Simulation summary

formula	space group	case	theory	mean nearest-neighbour distance [Å]	extent of the slab's atomic coordinates along the surface normal [Å]	smallest interatomic separation [Å]
Co2 Ge2 Lu1(100) slab	I4/mmm	7.7 Å slab	r2SCAN	2.407	6.255	2.263
S1 Sc1 Se1(001) slab	C2/m	15.1 Å slab	HSE06	2.460	13.18	2.355